Relaxed structures from a DFT study of Ir on Zn's site in MgZn3Se4 (P-43m)

They can include metastable forms and reference structures, such as a clean host or a free molecule. Learned potentials proposed many of the starting structures, and made any amorphous part.

A periodic cell (IrMg12Se48Zn35, charge -2, atomic moments summing to 0.8 μB), relaxed in r2SCAN:
96
Lattice="5.7376 11.4751 5.7376 5.7376 5.7376 -11.4751 -5.7376 11.4751 -5.7376" pbc="T T T"
Mg 0.037 17.289 -17.147
Se 1.436 18.825 -15.704
Zn 0.015 14.379 -14.347
Se 1.486 15.773 -12.953
Se 1.718 21.465 -12.649
Mg -0.024 17.308 -11.57
Zn 2.889 14.34 -11.515
Mg 5.675 23.013 -11.515
Mg 5.778 11.391 -11.378
Zn 2.976 19.961 -11.336
Se 4.119 9.988 -10.165
Se 1.472 12.957 -10.04
Se 4.276 15.727 -10.005
Se -1.442 15.796 -10.043
Se 1.472 18.607 -9.956
Se 4.326 21.492 -9.952
Zn 7.821 10.761 -9.243
Ir 5.954 9.243 -8.729
Zn 2.867 11.417 -8.668
Zn 0.015 14.366 -8.657
Zn 5.757 14.313 -8.611
Zn 2.876 17.16 -8.579
Zn 0.011 20.083 -8.638
Zn 5.748 20.075 -8.591
Zn 2.861 22.964 -8.626
Zn 2.967 5.847 -8.537
Se 4.395 7.386 -7.323
Se -1.416 12.909 -7.282
Se 1.467 9.99 -7.215
Se 4.276 12.892 -7.235
Se 1.469 15.715 -7.183
Se 7.217 15.736 -7.207
Se 4.279 18.658 -7.198
Se 1.474 21.482 -7.216
Se 7.193 21.501 -7.236
Se 4.268 24.44 -7.215
Zn 2.937 8.563 -5.804
Mg 5.782 11.427 -5.771
Mg 0.01 11.459 -5.751
Zn -2.828 14.244 -5.783
Zn 2.892 14.295 -5.751
Zn 8.713 14.331 -5.771
Zn 8.525 20.023 -5.797
Mg 5.736 22.96 -5.757
Zn 2.886 2.91 -5.741
Mg 0.003 5.75 -5.738
Zn -2.879 8.621 -5.743
Mg -0.002 17.223 -5.732
Mg 5.736 17.172 -5.733
Zn 2.862 20.063 -5.747
Se 1.484 7.223 -4.292
Se -1.476 10.018 -4.277
Se 4.272 10.008 -4.279
Se 1.458 12.945 -4.272
Se 7.217 12.971 -4.285
Se -1.461 15.704 -4.339
Se 4.259 15.722 -4.263
Se 7.181 18.641 -4.264
Se 1.457 18.703 -4.256
Se 4.275 21.469 -4.298
Se 10.018 15.789 -4.248
Zn 0.008 2.886 -2.859
Zn 2.862 5.745 -2.885
Zn -2.847 5.775 -2.863
Zn -0.004 8.602 -2.884
Zn 2.883 11.484 -2.897
Zn -2.919 11.552 -2.932
Zn -0.043 14.352 -2.86
Zn 5.785 14.361 -2.865
Zn 2.849 17.209 -2.879
Zn 5.743 20.072 -2.881
Zn 2.873 22.933 -2.891
Zn -0.039 20.067 -2.766
Se 1.505 4.26 -1.484
Se -1.414 7.184 -1.456
Se 4.288 7.209 -1.489
Se 1.494 10.009 -1.502
Se -1.437 12.893 -1.459
Se 4.278 12.961 -1.477
Se 1.443 15.758 -1.466
Se 7.234 15.789 -1.471
Se -1.526 18.656 -1.535
Se 4.258 18.68 -1.476
Se 1.474 21.528 -1.45
Zn 2.918 8.647 -0.025
Mg 0.03 11.437 0.001
Mg 5.755 11.495 -0.013
Zn 2.853 14.353 -0.012
Se 1.489 7.293 1.398
Se 4.316 10.023 1.46
Se 1.473 12.936 1.466
Se 7.223 12.963 1.456
Se 4.264 15.75 1.462
Se 1.467 18.689 1.462
Zn 2.882 11.448 2.855
Se 4.274 12.926 4.251

A periodic cell (IrMg12Se48Zn35, atomic moments summing to 2.3 μB), relaxed in r2SCAN with forces of up to 0.14 eV/Å left:
96
Lattice="5.7376 11.4751 5.7376 5.7376 5.7376 -11.4751 -5.7376 11.4751 -5.7376" pbc="T T T"
Zn 2.867 11.474 -14.342
Zn -0.004 14.349 -14.344
Se 1.468 15.753 -12.95
Se 4.27 12.943 -12.936
Mg 5.735 5.749 -11.467
Mg 0.001 11.478 -11.473
Mg 5.743 11.473 -11.462
Zn 2.862 14.349 -11.48
Mg 0.004 17.223 -11.479
Zn 2.879 20.084 -11.47
Se 4.253 10.008 -9.999
Se 1.465 12.954 -10.006
Se 4.268 15.744 -10.01
Se -1.472 15.753 -10.006
Se 1.471 18.689 -10.011
Se 4.273 21.488 -10.003
Ir 5.741 8.608 -8.6
Zn 2.855 11.48 -8.603
Zn -0.004 14.348 -8.609
Zn 5.733 14.342 -8.608
Zn 2.867 17.21 -8.614
Zn 5.733 20.081 -8.607
Zn 2.868 22.952 -8.61
Se 4.248 7.211 -7.202
Se 1.464 10.009 -7.205
Se 7.231 10.012 -7.207
Se -1.466 12.945 -7.211
Se 4.268 12.94 -7.21
Se 1.473 15.742 -7.21
Se 7.206 15.744 -7.209
Se 4.268 18.678 -7.21
Se 10.005 18.69 -7.2
Se 1.471 21.482 -7.21
Se 7.202 21.483 -7.21
Se 4.268 24.422 -7.205
Zn 2.868 2.868 -5.735
Mg 0.001 5.739 -5.734
Zn 2.853 8.609 -5.731
Mg -0.001 11.479 -5.734
Mg 5.735 11.469 -5.744
Zn -2.86 14.348 -5.742
Zn 2.871 14.339 -5.74
Zn 8.606 14.35 -5.736
Mg 0.007 17.216 -5.741
Mg 5.738 17.212 -5.736
Zn 2.872 20.08 -5.742
Zn 8.597 20.084 -5.737
Se 1.465 7.207 -4.259
Se -1.467 10.004 -4.27
Se 4.268 10.003 -4.272
Se -4.248 12.95 -4.267
Se 1.47 12.947 -4.269
Se 7.204 12.945 -4.274
Se -1.462 15.747 -4.273
Se 4.267 15.743 -4.268
Se 10.004 15.753 -4.265
Se 1.472 18.686 -4.27
Se 7.205 18.683 -4.268
Se 4.269 21.482 -4.269
Zn -0.003 2.871 -2.87
Zn 2.86 5.732 -2.862
Zn -0.004 8.606 -2.867
Zn 5.738 8.604 -2.872
Zn -2.857 11.473 -2.867
Zn 2.867 11.471 -2.872
Zn 0 14.345 -2.872
Zn 5.734 14.338 -2.87
Zn -2.85 17.217 -2.874
Zn 2.865 17.21 -2.869
Zn 8.597 17.209 -2.868
Zn 0.005 20.087 -2.872
Zn 5.736 20.079 -2.868
Zn 2.867 22.949 -2.87
Se 1.465 4.265 -1.462
Se 4.269 7.206 -1.471
Se 1.469 10.007 -1.472
Se -1.465 12.948 -1.466
Se 4.266 12.941 -1.468
Se 1.467 15.745 -1.47
Se 7.201 15.738 -1.468
Se -1.462 18.693 -1.467
Se 4.268 18.679 -1.469
Se 1.467 21.49 -1.466
Zn 2.867 8.605 -0.005
Mg 0.005 11.477 0.002
Mg 5.74 11.476 0.001
Zn 2.867 14.345 -0.004
Mg 0.004 17.218 0.002
Zn 2.868 20.082 -0.005
Se 1.474 7.208 1.475
Se 4.267 10.005 1.467
Se 1.472 12.947 1.473
Se 7.206 12.947 1.471
Se 4.265 15.745 1.469
Se 1.471 18.689 1.472
Zn 2.873 11.473 2.872

A periodic cell (IrMg12Se48Zn35, charge +2, atomic moments summing to 0.8 μB), relaxed in r2SCAN:
96
Lattice="5.7376 11.4751 5.7376 5.7376 5.7376 -11.4751 -5.7376 11.4751 -5.7376" pbc="T T T"
Se 1.491 18.77 -15.631
Zn 2.928 17.163 -14.244
Se 4.271 12.921 -12.927
Se 1.457 15.729 -12.933
Se 4.275 24.415 -12.932
Zn 2.876 14.337 -11.466
Mg 0.024 17.23 -11.488
Mg 5.708 5.766 -11.445
Zn 2.991 19.974 -11.397
Se 4.199 9.922 -9.959
Se 1.455 12.947 -10.001
Se 7.203 12.937 -10.005
Se 4.276 15.741 -10.017
Se -1.474 15.773 -10.031
Se 1.468 18.676 -10.004
Se 4.283 21.489 -10.003
Se 7.206 24.417 -9.993
Ir 5.739 8.666 -8.602
Zn -0.005 14.389 -8.605
Zn 5.743 14.363 -8.614
Zn 2.88 17.195 -8.612
Zn 0.019 20.081 -8.58
Zn 5.736 20.061 -8.607
Zn 2.857 22.942 -8.609
Zn 5.726 25.799 -8.603
Zn 2.786 11.544 -8.517
Se 4.262 7.298 -7.301
Se 7.284 9.898 -7.238
Se 1.422 10.019 -7.195
Se 4.294 12.938 -7.213
Se -1.492 12.965 -7.201
Se 1.485 15.739 -7.207
Se 7.207 15.747 -7.211
Se 4.256 18.681 -7.217
Se 1.471 21.484 -7.201
Se 7.192 21.493 -7.207
Se 4.26 24.413 -7.211
Zn 8.59 14.343 -5.751
Zn -2.811 14.458 -5.792
Mg 5.706 17.196 -5.762
Zn 8.508 19.989 -5.818
Zn 2.801 8.704 -5.678
Mg -0.032 11.505 -5.711
Mg 5.733 11.454 -5.748
Zn 2.881 14.34 -5.734
Mg 0.049 17.237 -5.743
Zn 2.865 20.077 -5.739
Mg 5.717 22.947 -5.73
Zn 2.87 25.811 -5.745
Se 1.474 7.203 -4.284
Se -1.483 10.01 -4.258
Se 4.29 10.004 -4.261
Se 1.487 12.935 -4.274
Se 7.208 12.923 -4.297
Se -1.416 15.747 -4.272
Se 4.269 15.737 -4.27
Se 10.005 15.739 -4.27
Se 7.154 18.683 -4.274
Se 4.244 21.494 -4.26
Se 1.475 18.702 -4.248
Zn 8.538 17.174 -2.955
Zn -2.778 17.27 -2.95
Zn 2.887 5.762 -2.867
Zn -0.001 8.602 -2.855
Zn 2.886 11.493 -2.854
Zn 0.061 14.344 -2.865
Zn 5.742 14.335 -2.891
Zn 2.869 17.214 -2.875
Zn 0.011 20.108 -2.854
Zn 5.684 20.091 -2.866
Zn 2.842 22.962 -2.873
Se 1.454 4.287 -1.484
Se 4.286 7.2 -1.464
Se 1.493 9.99 -1.482
Se -1.401 12.921 -1.464
Se 4.292 12.947 -1.469
Se 1.493 15.743 -1.465
Se 7.216 15.752 -1.478
Se 4.253 18.689 -1.459
Se 1.46 21.519 -1.427
Mg 0.011 5.728 0.012
Zn 2.884 8.599 -0.009
Mg 0.057 11.445 0.02
Mg 5.74 11.468 0.008
Zn 2.883 14.331 -0.003
Mg 0.023 17.204 0
Mg 5.728 17.213 -0.015
Zn 2.85 20.075 0.008
Se 4.271 9.995 1.472
Se 1.485 12.946 1.476
Se 7.199 12.96 1.466
Se 4.272 15.75 1.461
Zn 5.725 14.349 2.847
Zn 2.872 11.461 2.856
Zn 2.873 17.202 2.864
Se 4.275 12.944 4.265

A periodic cell (IrMg6Se24Zn17, charge -1, atomic moments summing to 1.6 μB), relaxed in r2SCAN with forces of up to 0.16 eV/Å left:
48
Lattice="-5.7376 -5.7376 5.7376 -5.7376 5.7376 5.7376 -5.7376 0 -11.4751" pbc="T T T"
Se -7.198 -1.421 -9.999
Zn -8.59 0.066 -8.578
Se -7.159 1.586 -7.306
Se -9.978 -1.43 -7.193
Zn -8.493 -2.897 -5.834
Mg -5.794 0.107 -5.769
Zn -8.55 2.874 -5.787
Mg -11.472 -5.662 -5.702
Se -9.932 -4.174 -4.315
Se -7.206 -1.454 -4.326
Se -10 1.495 -4.334
Zn -9.43 -0.79 -3.527
Ir -11.215 -2.513 -2.931
Zn -11.426 2.894 -2.908
Zn -5.766 -2.809 -2.849
Zn -2.902 0.027 -2.83
Zn -5.806 2.875 -2.766
Se -12.886 1.444 -1.558
Se -7.222 -4.233 -1.451
Se -7.294 1.492 -1.505
Se -10.041 4.326 -1.453
Se -15.753 -1.412 -1.449
Se -4.314 -1.408 -1.421
Se -9.867 -1.343 -1.181
Mg -5.832 0.119 -0.024
Zn -8.56 2.899 -0.038
Zn -8.576 -2.915 0.127
Mg -11.516 0.062 0.075
Se -10.047 -4.256 1.535
Se -12.972 -1.433 1.5
Se -7.194 -1.417 1.517
Se -4.296 1.509 1.481
Se -10.022 1.558 1.489
Se -7.227 4.34 1.485
Zn -5.728 -2.806 2.902
Zn -14.381 0.031 2.878
Zn -8.641 0.057 2.86
Zn -5.743 2.943 2.865
Se -7.246 1.556 4.239
Se -7.214 -4.222 4.284
Se -10.013 -1.413 4.275
Zn -8.639 -2.838 5.749
Mg -11.483 0.044 5.747
Mg -5.765 0.083 5.673
Zn -8.618 2.937 5.75
Se -7.224 -1.375 7.127
Se -10.021 1.525 7.214
Zn -8.631 0.006 8.576

A periodic cell (IrMg6Se24Zn17, charge -2, atomic moments summing to 0.8 μB), relaxed in r2SCAN with forces of up to 0.17 eV/Å left:
48
Lattice="-5.7376 -5.7376 5.7376 -5.7376 5.7376 5.7376 -5.7376 0 -11.4751" pbc="T T T"
Zn -7.93 0.59 -9.117
Se -7.467 1.513 -6.9
Zn -8.538 -2.766 -5.859
Mg -5.731 0.096 -5.806
Mg -11.439 -0.177 -5.679
Zn -8.785 3.012 -5.597
Mg -11.608 -5.488 -5.398
Se -9.714 -4.262 -4.38
Se -7.122 -1.444 -4.284
Se -12.909 -1.637 -4.182
Se -10.052 1.406 -4.197
Ir -11.699 -3.638 -3.058
Zn -5.749 2.79 -2.876
Zn -14.312 -0.149 -2.824
Zn -8.653 -0.129 -2.831
Zn -2.85 -0.035 -2.844
Zn -11.493 2.808 -2.84
Se -10.078 -1.66 -1.568
Se -4.251 -1.527 -1.457
Se -12.904 1.396 -1.456
Se -7.214 1.407 -1.456
Se -10 4.284 -1.484
Se -7.148 -4.265 -1.412
Mg -11.409 -0.123 -0.068
Zn -8.621 -2.814 -0.024
Mg -5.709 -0.037 0.026
Zn -8.609 2.861 -0.021
Se -9.99 1.421 1.436
Se -4.293 1.512 1.442
Se -9.961 -4.29 1.48
Se -12.91 -1.47 1.518
Se -7.166 -1.514 1.489
Se -7.202 4.21 1.501
Zn -8.576 -0.034 2.849
Zn -11.469 2.84 2.838
Zn -14.276 0.033 2.895
Zn -5.66 -2.902 2.973
Zn -5.688 2.855 2.978
Se -10.043 -1.464 4.23
Se -4.214 -1.434 4.199
Se -7.242 -4.271 4.279
Se -7.174 1.368 4.301
Se -4.412 4.383 4.398
Zn -8.623 -2.798 5.726
Zn -8.613 2.751 5.742
Mg -11.468 -0.04 5.783
Se -7.227 4.125 7.184
Se -9.989 1.38 7.252

A periodic cell (IrMg6Se24Zn17, charge -2, atomic moments summing to 0.8 μB), relaxed in r2SCAN with forces of up to 0.14 eV/Å left:
48
Lattice="-5.7376 -5.7376 5.7376 -5.7376 5.7376 5.7376 -5.7376 0 -11.4751" pbc="T T T"
Se -7.428 1.163 -7.203
Mg -5.728 0.006 -5.804
Mg -11.411 -5.713 -5.601
Zn -8.659 -2.952 -5.62
Mg -11.441 -0.043 -5.586
Se -7.146 -1.49 -4.293
Se -9.957 1.536 -4.322
Se -10.108 -4.172 -4.071
Se -12.897 -1.527 -4.113
Zn -8.549 0.103 -3.008
Zn -2.869 -0.012 -2.87
Zn -11.438 2.736 -2.86
Ir -11.668 -2.717 -2.187
Se -4.265 -1.511 -1.496
Se -9.741 -1.34 -1.478
Se -7.137 1.485 -1.48
Se -12.997 1.46 -1.439
Se -9.993 4.212 -1.449
Zn -13.573 -2.281 -0.665
Mg -11.537 -0.234 -0.188
Zn -8.552 -2.869 -0.031
Mg -5.741 -0.038 -0.023
Zn -8.614 2.797 0.008
Se -9.982 -4.268 1.442
Se -10.048 1.374 1.41
Se -7.174 -1.494 1.499
Se -4.283 1.419 1.46
Se -7.202 4.212 1.499
Se -12.925 -1.42 1.585
Zn -2.973 -0.203 2.808
Zn -8.614 -0.008 2.847
Zn -11.465 2.809 2.817
Zn -5.774 -2.928 2.925
Zn -11.422 -2.845 2.873
Zn -14.411 0.028 2.872
Zn -5.682 2.827 2.922
Se -7.216 -4.335 4.328
Se -4.341 -1.568 4.33
Se -9.939 -1.493 4.308
Se -12.903 1.427 4.283
Se -7.169 1.392 4.281
Mg -11.473 -0.064 5.745
Zn -8.578 2.82 5.693
Zn -8.522 -2.856 5.848
Se -10.046 1.482 7.172
Se -7.2 4.17 7.182
Zn -8.627 0.013 8.546
Se -10.017 -1.409 10.013

A periodic cell (IrMg6Se24Zn17, charge +2, net moment 1 μB), relaxed in HSE06:
48
Lattice="-5.7376 -5.7376 5.7376 -5.7376 5.7376 5.7376 -5.7376 0 -11.4751" pbc="T T T"
Se -7.206 -1.468 -10
Se -7.273 1.582 -7.288
Zn -8.498 -2.77 -5.805
Mg -5.682 0.061 -5.803
Mg -11.528 -5.678 -5.68
Mg -11.48 -0.043 -5.714
Zn -8.712 2.968 -5.678
Se -7.122 -1.43 -4.325
Se -10.026 1.449 -4.285
Se -9.933 -4.16 -4.189
Se -12.994 -1.57 -4.148
Zn -8.507 0.049 -2.987
Ir -11.476 -2.892 -2.878
Zn -2.866 -0.021 -2.873
Zn -11.473 2.875 -2.873
Zn -5.729 2.86 -2.854
Zn -14.443 0.054 -2.759
Se -9.965 -1.579 -1.597
Se -4.257 -1.478 -1.474
Se -12.921 1.451 -1.461
Se -7.222 1.458 -1.481
Se -10.004 4.269 -1.482
Zn -8.505 -2.988 0.048
Mg -11.472 -0.045 -0.031
Mg -5.754 -0.027 -0.037
Zn -8.607 2.861 0.002
Se -7.212 -1.474 1.448
Se -9.994 1.412 1.421
Se -10.006 -4.265 1.468
Se -12.935 -1.467 1.459
Se -4.345 1.466 1.473
Se -7.214 4.258 1.466
Zn -5.741 -2.875 2.845
Zn -2.96 -0.046 2.765
Zn -11.401 2.862 2.824
Zn -8.604 -0.018 2.864
Zn -5.804 2.861 2.902
Zn -14.244 -0.05 2.967
Se -7.201 -4.263 4.262
Se -10 -1.472 4.281
Se -4.273 -1.463 4.274
Se -7.214 1.413 4.305
Se -12.861 1.467 4.255
Se -4.352 4.308 4.317
Zn -8.704 -2.986 5.68
Zn -8.6 2.862 5.724
Mg -11.456 -0.026 5.767
Se -9.989 1.462 7.208

A periodic cell (IrMg6Se24Zn17, charge +1, net moment 2 μB), relaxed in HSE06:
48
Lattice="-5.7376 -5.7376 5.7376 -5.7376 5.7376 5.7376 -5.7376 0 -11.4751" pbc="T T T"
Se -7.194 -1.437 -9.991
Se -9.971 -1.436 -7.226
Se -7.249 1.613 -7.183
Zn -8.506 -2.802 -5.827
Mg -5.71 0.065 -5.764
Mg -11.476 -0.05 -5.733
Zn -8.712 2.935 -5.647
Se -9.969 -4.128 -4.292
Se -7.153 -1.444 -4.307
Se -10.039 1.421 -4.248
Ir -11.478 -2.857 -2.867
Zn -8.584 -0.041 -2.902
Zn -2.869 -0.033 -2.87
Zn -11.477 2.875 -2.868
Zn -5.772 2.864 -2.865
Zn -14.37 -0.041 -2.834
Se -7.158 -4.261 -1.464
Se -4.262 -1.481 -1.458
Se -12.915 1.423 -1.488
Se -7.24 1.443 -1.479
Se -10.022 4.303 -1.484
Se -9.968 -1.596 -1.441
Mg -11.481 -0.047 0
Mg -5.75 -0.013 -0.02
Zn -8.622 2.874 -0.019
Zn -8.517 -2.949 0.089
Se -10.003 1.44 1.433
Se -10.012 -4.27 1.499
Se -7.182 -1.463 1.487
Se -12.983 -1.438 1.491
Se -4.318 1.475 1.462
Se -7.215 4.254 1.458
Zn -2.879 0.051 2.826
Zn -11.433 2.865 2.845
Zn -5.703 -2.873 2.863
Zn -8.608 -0.001 2.868
Zn -14.335 0.052 2.911
Zn -5.78 2.863 2.891
Se -7.201 -4.27 4.237
Se -10.033 -1.463 4.251
Se -7.21 1.438 4.305
Se -4.328 4.292 4.307
Zn -8.696 -2.952 5.645
Mg -5.768 -5.674 5.765
Mg -11.467 -0.013 5.757
Zn -8.592 2.873 5.754
Se -7.253 -1.601 7.185
Se -9.974 1.443 7.214

A periodic cell (IrMg6Se24Zn17, net moment 3 μB), relaxed in HSE06 with forces of up to 0.16 eV/Å left:
48
Lattice="-5.7376 -5.7376 5.7376 -5.7376 5.7376 5.7376 -5.7376 0 -11.4751" pbc="T T T"
Mg -5.75 0.011 -11.458
Se -10.018 -1.473 -7.192
Se -7.222 1.469 -7.206
Mg -5.73 0.01 -5.752
Zn -8.593 -2.865 -5.74
Mg -11.475 -0.009 -5.723
Zn -8.622 2.872 -5.735
Se -9.994 -4.267 -4.269
Se -7.189 -1.463 -4.28
Se -10.013 1.463 -4.266
Ir -11.477 -2.867 -2.869
Zn -8.592 -0.001 -2.88
Zn -2.87 -0.003 -2.869
Zn -11.475 2.87 -2.869
Se -7.2 -4.275 -1.471
Se -9.991 -1.468 -1.47
Se -4.274 -1.463 -1.463
Se -12.939 1.464 -1.472
Se -7.197 1.469 -1.473
Se -10.006 4.274 -1.468
Zn -8.592 -2.872 0
Mg -11.479 -0.008 -0.012
Mg -5.741 0.001 0
Zn -8.606 2.865 -0.004
Se -10.004 -4.273 1.457
Se -12.936 -1.473 1.456
Se -7.202 -1.463 1.472
Se -1.472 -1.465 1.47
Se -10.016 1.461 1.456
Se -4.278 1.462 1.471
Se -7.205 4.273 1.462
Zn -11.469 -2.872 2.858
Zn -5.745 -2.872 2.878
Zn -14.333 -0.009 2.865
Zn -8.608 0.003 2.868
Zn -2.882 -0.009 2.873
Zn -11.47 2.867 2.866
Zn -5.744 2.867 2.871
Se -7.211 -4.271 4.281
Se -10.015 -1.462 4.266
Se -7.199 1.461 4.281
Se -4.29 4.276 4.281
Zn -8.624 -2.872 5.736
Mg -11.476 0.001 5.74
Zn -8.608 2.866 5.739
Se -7.225 -1.469 7.208
Se -10.017 1.469 7.21
Zn -8.622 0 8.617

A periodic cell (IrMg6Se24Zn17, charge -1, net moment 2 μB), relaxed in HSE06 with forces of up to 0.16 eV/Å left:
48
Lattice="-5.7376 -5.7376 5.7376 -5.7376 5.7376 5.7376 -5.7376 0 -11.4751" pbc="T T T"
Se -7.218 -1.414 -9.982
Se -7.37 1.51 -7.1
Zn -8.496 -2.82 -5.806
Mg -5.739 0.102 -5.805
Mg -11.479 -5.636 -5.668
Mg -11.513 -0.071 -5.659
Zn -8.717 2.914 -5.674
Se -9.833 -4.236 -4.382
Se -7.139 -1.417 -4.297
Se -12.894 -1.579 -4.178
Se -10.05 1.449 -4.232
Ir -11.472 -3.254 -2.878
Zn -14.312 -0.071 -2.883
Zn -8.643 -0.073 -2.854
Zn -2.871 0.005 -2.869
Zn -11.475 2.892 -2.87
Zn -5.736 2.857 -2.885
Se -10.064 -1.58 -1.559
Se -7.177 -4.252 -1.458
Se -4.27 -1.463 -1.461
Se -12.9 1.45 -1.507
Se -7.222 1.46 -1.489
Se -10 4.323 -1.489
Mg -11.442 -0.071 -0.076
Zn -8.621 -2.812 -0.042
Mg -5.75 0.014 -0.007
Zn -8.621 2.883 -0.029
Se -10.019 1.451 1.427
Se -9.984 -4.254 1.453
Se -12.921 -1.471 1.457
Se -7.199 -1.457 1.472
Se -4.301 1.484 1.459
Se -7.209 4.272 1.463
Zn -14.301 0.04 2.832
Zn -11.469 2.871 2.842
Zn -5.742 -2.88 2.885
Zn -8.609 0.015 2.87
Zn -2.911 0.044 2.911
Zn -5.746 2.869 2.896
Se -7.232 -4.255 4.284
Se -10.019 -1.456 4.268
Se -4.296 -1.467 4.281
Se -7.198 1.449 4.312
Se -4.34 4.32 4.297
Mg -11.469 0.015 5.748
Zn -8.595 -2.814 5.779
Zn -8.594 2.884 5.766
Se -9.995 1.462 7.226

A periodic cell (IrMg6Se24Zn17, charge -2, net moment 1 μB), relaxed in HSE06 with forces of up to 0.19 eV/Å left:
48
Lattice="-5.7376 -5.7376 5.7376 -5.7376 5.7376 5.7376 -5.7376 0 -11.4751" pbc="T T T"
Se -7.209 -1.393 -9.993
Zn -8.538 0.146 -8.533
Se -7.075 1.709 -7.358
Se -9.93 -1.416 -7.176
Zn -8.535 -2.953 -5.779
Mg -5.825 0.142 -5.819
Zn -8.531 2.912 -5.839
Mg -11.437 -5.629 -5.655
Mg -11.446 -0.057 -5.621
Se -7.188 -1.446 -4.354
Se -9.984 1.592 -4.361
Se -10.05 -4.082 -4.224
Se -4.334 1.434 -4.192
Zn -9.404 -0.693 -3.511
Ir -11.273 -2.212 -2.982
Zn -5.782 -2.817 -2.86
Zn -11.434 2.913 -2.9
Zn -2.903 -0.006 -2.825
Zn -5.852 2.889 -2.82
Se -12.881 1.429 -1.553
Se -7.306 1.464 -1.539
Se -7.204 -4.268 -1.446
Se -4.317 -1.434 -1.403
Se -10.033 4.349 -1.45
Se -9.794 -1.466 -1.173
Zn -8.569 2.883 -0.057
Mg -11.44 -0.02 -0.017
Mg -5.861 0.089 -0.033
Zn -8.545 -2.962 0.178
Se -12.975 -1.392 1.462
Se -10.031 1.539 1.469
Se -4.328 1.458 1.481
Se -7.223 4.314 1.484
Se -7.17 -1.424 1.557
Zn -14.424 0.099 2.816
Zn -8.615 0.084 2.885
Zn -5.749 2.908 2.893
Zn -5.701 -2.798 2.952
Se -10.055 -1.413 4.225
Se -7.208 -4.262 4.286
Se -7.17 1.489 4.321
Zn -8.726 -2.896 5.676
Mg -11.47 0.025 5.755
Zn -8.591 2.908 5.763
Se -7.354 -1.479 7.055
Se -10.03 1.523 7.227
Zn -8.604 -0.026 8.544
Se -10.042 -1.382 10.016

A periodic cell (IrMg6Se24Zn17, charge -3), relaxed in HSE06:
48
Lattice="-5.7376 -5.7376 5.7376 -5.7376 5.7376 5.7376 -5.7376 0 -11.4751" pbc="T T T"
Zn -8.529 0.192 -8.511
Se -7.054 1.725 -7.294
Se -9.95 -1.349 -7.127
Mg -5.805 0.115 -5.792
Zn -8.536 2.916 -5.795
Zn -8.591 -2.894 -5.681
Mg -11.384 -5.634 -5.646
Mg -11.517 0.011 -5.616
Se -10.031 1.634 -4.353
Se -7.219 -1.395 -4.298
Se -10.044 -4.114 -4.176
Se -4.29 1.408 -4.171
Zn -9.49 -0.643 -3.427
Zn -11.469 2.957 -2.888
Zn -2.869 -0.021 -2.797
Zn -5.795 2.917 -2.829
Ir -11.328 -2.093 -2.715
Se -7.257 1.516 -1.529
Se -12.992 1.58 -1.549
Se -10.012 4.356 -1.465
Se -4.326 -1.456 -1.436
Se -9.532 -1.468 -1.086
Mg -11.741 -0.463 -0.698
Mg -5.858 0.071 -0.046
Zn -8.636 2.821 -0.029
Zn -8.438 -3.08 0.195
Se -10.145 1.424 1.321
Se -12.905 -1.396 1.42
Se -1.494 -1.353 1.475
Se -4.327 1.471 1.473
Se -7.23 4.285 1.483
Se -7.141 -1.428 1.578
Zn -14.371 0.066 2.766
Zn -8.688 0.114 2.778
Zn -11.483 2.864 2.779
Zn -5.749 2.907 2.9
Zn -5.682 -2.757 2.992
Se -9.979 -1.426 4.245
Se -7.177 -4.257 4.306
Se -12.861 1.4 4.257
Se -7.236 1.498 4.284
Zn -8.632 -2.858 5.752
Mg -11.443 -0.029 5.757
Zn -8.613 2.927 5.761
Se -7.315 -1.434 7.182
Se -10.071 1.554 7.212
Zn -8.622 0.05 8.553
Se -10.03 -1.387 10.004

A periodic cell (IrMg6Se24Zn17, charge +3, net moment 2 μB), relaxed in HSE06:
48
Lattice="-5.7376 -5.7376 5.7376 -5.7376 5.7376 5.7376 -5.7376 0 -11.4751" pbc="T T T"
Se -7.201 -1.463 -9.995
Se -7.286 1.622 -7.317
Zn -8.493 -2.73 -5.83
Mg -5.679 0.058 -5.762
Mg -11.478 -0.016 -5.727
Zn -8.737 3.005 -5.631
Se -7.15 -1.424 -4.298
Se -10.043 1.459 -4.274
Se -9.935 -4.114 -4.127
Se -13.027 -1.575 -4.107
Zn -8.5 0.1 -2.981
Ir -11.487 -2.858 -2.866
Zn -2.874 -0.016 -2.857
Zn -11.482 2.886 -2.86
Zn -5.742 2.87 -2.825
Se -9.961 -1.578 -1.602
Se -7.153 -4.233 -1.479
Se -4.264 -1.463 -1.458
Se -7.231 1.476 -1.452
Se -10.028 4.275 -1.458
Se -12.927 1.463 -1.446
Mg -11.497 -0.015 0.01
Mg -5.751 -0.008 -0.023
Mg -0.074 0.058 0.045
Zn -8.619 2.874 0.025
Zn -8.494 -2.995 0.113
Se -9.997 1.424 1.439
Se -10.027 -4.253 1.496
Se -12.945 -1.455 1.485
Se -7.213 -1.446 1.461
Se -4.333 1.503 1.498
Se -7.228 4.274 1.478
Zn -2.982 -0.069 2.741
Zn -5.751 -2.861 2.839
Zn -11.396 2.875 2.838
Zn -8.617 -0.014 2.877
Zn -5.832 2.872 2.914
Zn -14.239 -0.073 3.022
Se -7.198 -4.248 4.261
Se -10.022 -1.447 4.291
Se -4.286 -1.45 4.275
Se -7.234 1.424 4.315
Se -4.352 4.311 4.321
Zn -8.739 -2.992 5.637
Zn -8.61 2.875 5.732
Mg -11.482 -0.008 5.779
Se -10.003 1.48 7.207
Zn -8.741 0.105 8.743
